Task: estimate the DFT-r2SCAN result for Cu3Ag3Al2 in Pmm2 (1 + 1 superlattice).
Answer: avg. distance from Ag to its 12 NNs 2.748 angstrom

Task: estimate the DFT-r2SCAN result for PdAg2Au2 in Pmmn (2 + 2 superlattice).
Answer: avg. distance from Ag to its 12 NNs 2.876 angstrom

Task: estimate the DFT-r2SCAN result for Cu3Ag3Sn2 in Pmm2 (1 + 1 superlattice).
Answer: avg. distance from Ag to its 12 NNs 2.875 angstrom

Q: What does DFT-PBEsol give for AgRuRh2Co2 in Pmm2 (1 + 1 superlattice)?
A: The avg. distance from Ag to its 12 NNs is 2.726 angstrom.